First-principles data

crystal; symmetry; system; observed; theory; remark; result
the gas-phase ion-pair formation e⁻ + CoMe(CO)3 → Co(CO)3⁺ + CH3⁻ + e⁻; -; -; -; PBE0-D3(BJ)//ωB97X-D3(BJ); "not checked against measurements; a ground state's spin is unsure"; thermochemical threshold energy at 0 K 8.85 eV
Cu2O(100) with a bridging OH density of 5.6 nm⁻², as a model of the native oxide on Cu; -; "HfCl4 adsorbed on a full inhibitor layer of aniline (bound by aniline + OH* → C6H6N* + H2O; 4.2 per nm²), less one molecule per cell,, 1.43 nm² cell"; -; HSE06-D3(BJ)//r2SCAN+rVV10; not checked against measurements; molecular adsorption energy (negative if bound) -1.41 eV
an adlayer of SiH3 on Ru(0001); -; 1.02 nm² cell; -; RPBE//rev-vdW-DF2; a forced packing, past saturation; mean formation energy per adsorbate (7.9 per nm², against SiH4(g) and H2(g)) -0.94 eV
F atom elimination from NbF2 upon gas-phase electron capture to leave the NbF⁻ anion; -; -; -; r2SCAN-D4//ωB97X-D3(BJ); "not checked against measurements; a ground state's spin is unsure"; thermochemical threshold energy at 0 K 5.88 eV
(0001)-oriented AlN with NH2 (θ = 0.75) and NH3 (θ = 0.25) on separate top Al atoms, after Cl-for-NH2 substitution at an areal density of 1.0 × 10¹⁴ cm⁻²; -; 1.00 nm² cell; -; rev-vdW-DF2//r2SCAN+rVV10; the polar slab has an unscreened field; shift of the vacuum level from the unmodified surface (against the potential deep in the slab) 0.51 eV
hydroxylated rutile SnO2(110), with 4.7 terminal OH and 4.7 bridging OH per nm², after replacing 2.3 OH per nm² by F; -; 1.29 nm² cell; -; r2SCAN+rVV10; sensitive to the slab's thickness; "mean Bader charge (added F bonded to 1 Sn) -0.75 e; mean F-Sn bond length (added F bonded to 1 Sn) 1.965 Å"
dissociation of an isolated FeOBr molecule into FeO and Br⁻ upon capture of a free electron; -; -; -; r2SCAN-D4//ωB97X-D3(BJ); "not checked against measurements; the double hybrid and the other functionals disagree"; thermochemical threshold energy at 0 K 0.15 eV
amorphous HfO2 surface with an OH density of 6.7 nm⁻²; -; "reaction O-H* + Hf(MeCp)2Me2 → O-Hf(MeCp)Me2* + MeCpH (Hf(MeCp)2Me2 = dimethylbis(methylcyclopentadienyl)hafnium) at a full inhibitor layer of (dimethylamino)trimethylsilane (bound by SiMe3(NMe2) + H* → SiC3H9* + C2H7N; 2.5 per nm²), 1.19 nm² cell"; -; r2SCAN+rVV10; "not checked against measurements; from a constrained structure, not a true saddle; one patch of a glass that a learned potential made"; "transition-state energy (relative to the separated reactants) 3.08 eV; activation barrier (from the adsorbed state) 3.82 eV; shift of the transition-state energy by the inhibitor (inhibited less uninhibited surface, each at its best site) 3.13 eV"
gaseous tBuCl; -; name: tert-butyl chloride; -; PBE0-D3(BJ)//ωB97X-D3(BJ); -; vertical ionization energy 10.45 eV
Si(100)-(2×1), with one OH and one H on each dimer, and every OH on the same side of the row; -; reaction O-H* + MoO2Cl2 → O-MoO2Cl* + HCl, 1.18 nm² cell; -; HSE06-D3(BJ)//r2SCAN+rVV10 with a ωB97M-V cluster correction; r2SCAN+rVV10 missed its lab check on barriers; transition-state energy (relative to the separated reactants) -0.33 eV
gaseous ZnCl(OMe)⁻; -; doublet, anion of: chloro(methoxo)zinc; -; ωB97X-D3(BJ); -; "zero-point energy 1.120 eV; lowest harmonic wavenumber 58 cm-1; highest harmonic wavenumber 2995 cm-1"
amorphous indium-gallium oxide (3:1 In:Ga); -; "O atom (bonded to 3 In and 1 Ga; 2.78 Å from the defect) at an O vacancy (charge +2; the missing O was bonded to 4 In; nearest metals In at 2.0 Å, In at 2.2 Å, In at 2.3 Å, In at 3.0 Å and Ga at 3.2 Å)"; -; r2SCAN meta-GGA; "such values missed their lab check; a learned potential made the glass"; "quadrupole coupling C_Q of ¹⁷O 4.35 MHz; field-gradient asymmetry η 0.71"
Te-doped anatase TiO2 (1 Te replacing Ti per 8 f.u.); -; stress-free, space group Cm, the ideal anatase cell's axes a ≤ b, single domain at 0 K and fixed strain; -; r2SCAN+rVV10 with PBEsol's Born charges and ε∞; "this method missed its lab check; functionals disagree on whether it's polar; the cell is polar, so this may be a frozen ferroelectric's response"; "lowest principal static permittivity 25.1; middle principal static permittivity 63.1; highest principal static permittivity 65.5"
charge-compensated Ca-doped tetragonal Hf0.5Zr0.5O2 (P42/nmc) with Ca on 6.25% of cation sites and vacancies on 3.12% of O sites; -; stress-free, one quasi-random Hf15Zr15Ca2O62 cell; -; r2SCAN meta-GGA; "not checked against measurements; the tetragonal cell is distorted, and is tetragonal only on average"; mean optical permittivity 4.77
GaN (wurtzite), Zn content 8.33% and Nb content 4.17% of cation sites; -; stress-free, one quasi-random Ga42Zn4Nb2N48 cell, single domain; -; DFT (PBEsol); the same calculation in r2SCAN+rVV10 missed its lab check; "piezoelectric constant d33 3.3 pm/V; piezoelectric constant d31 -1.7 pm/V; piezoelectric constant d15 -3.2 pm/V; piezoelectric constant d33,f of a clamped film (along c) 2.40 pm/V"
isolated Ru adatom on Cu(111) whose top layer contains Ir at a fraction of 1/4; -; -; -; RPBE; "the same calculation in r2SCAN+rVV10 missed its lab check on metal adatoms; the added element's arrangement is assumed"; adsorption energy from the free atom (negative if bound) -3.498 eV
NbSi2; P6422; (10-11) surface, outer planes as cut: Si/NbSi/Nb/NbSi at depths of 0.0/0.5/1.1/1.7 Å; NbSi2 (P6222): work function 4.18 eV (298 K); r2SCAN+rVV10//rev-vdW-DF2; not checked against measurements; work function 4.6 eV
amorphous gallium-zinc oxide (1:1 Ga:Zn); -; "Ga atom (neighbours O at 1.81, 1.85 and 1.90 Å; H at 1.62 Å; nearest metal Zn at 3.00 Å; 1.62 Å from the defect) at an O vacancy holding one H (charge 0; as H on metal; the missing O was bonded to 2 Ga and 1 Zn; nearest metals Zn at 1.8 Å, Ga at 1.9 Å, Ga at 2.1 Å, Zn at 3.4 Å and Ga at 3.5 Å)"; -; HSE06 on r2SCAN geometries; "a learned potential made the glass; this form is never the stable one in HSE06"; "net s spin on the atom (in its PAW sphere) 0.022 electrons; net p spin on the atom (in its PAW sphere) 0.028 electrons; net d spin on the atom (in its PAW sphere) 0.003 electrons"
CH3 adsorbed on CH3-covered Ir(111) (initial coverage 7.8 per nm²); -; 1.03 nm² cell; -; rev-vdW-DF2; this method missed its lab check on clean surfaces; "adsorption energy (negative if bound) -1.18 eV; change in adsorption energy from the clean surface (positive if weaker) 1.04 eV"
reaction Rh(CH2CHCHCH2)Cp(g) + 1/4 CH3CH2OH(g) → Rh(s) + CpH(g) + CH2CHCHCH2(g) + 1/4 CH2CO(g); -; -; -; ωB97M-V with measured sublimation enthalpies; this method missed its lab check; reaction enthalpy at 298 K 0.00 eV
amorphous InGaZnO4 (cooled at 3 K/ps); -; "Zn atom (neighbours O at 1.86, 1.92, 2.06 and 2.08 Å; nearest metal Ga at 2.83 Å; 4.13 Å from the defect) at interstitial H (charge 0; as H on metal; nearest metals In at 2.0 Å, Ga at 2.1 Å, Ga at 2.7 Å, Ga at 2.7 Å and In at 2.8 Å)"; -; HSE06 on r2SCAN geometries; "a learned potential made the glass; the structure isn't a minimum in HSE06; this form is never the stable one in HSE06"; "net s spin on the atom (in its PAW sphere) 0.000 electrons; net p spin on the atom (in its PAW sphere) 0.002 electrons; net d spin on the atom (in its PAW sphere) 0.003 electrons"
amorphous phase of In-Ga-Zn-O with 1:2:1 cation stoichiometry; -; "O atom (bonded to 2 In, 1 Ga and 1 Zn; 2.99 Å from the defect) at an O vacancy holding two H (charge +2; as one H on metal and a hydroxyl; the missing O was bonded to 2 In, 1 Ga and 1 Zn; nearest metals Zn at 2.0 Å, Ga at 2.1 Å, In at 2.5 Å, In at 2.9 Å and Ga at 3.2 Å)"; -; HSE06 on r2SCAN geometries; "such values missed their lab check; a learned potential made the glass"; quadrupole coupling C_Q of ¹⁷O 2.23 MHz
cleavage of the Si-N bond in SiF3-NHSiH3 (a Si3N4 model cluster) by aqueous F⁻; -; 3 further explicit waters, etchant at 1 mol/L, an alternative to the lowest path found, associative path; -; PBE0-D3(BJ)/SMD//B3LYP-D4; "this method missed its lab check; ωB97M-V's Si-N barriers are far below those from measured etch rates"; Gibbs energy barrier at 25 °C (largest rise from the reactants or any minimum reached first) 57.6 kJ/mol
SiO2 glass with six Si atoms per OH group (represented by Si36O75H6); -; reaction Si-O + H2O → Si-OH + H-O of one molecule with one Si-O bond, at the bond with the lowest transition state found; -; rev-vdW-DF2 on r2SCAN+rVV10 geometries; "barely checked against measurements; the glass is a bond-switching model; probably about 0.2 eV too low, to judge by coupled cluster on molecules"; activation barrier (from the molecule's lowest state beside the bond) 0.73 eV